{"formula": "rhombohedral Au₂Sr₃", "sg": "R3̄", "xc": "DFT (r2SCAN)", "bulk modulus [GPa]": 30}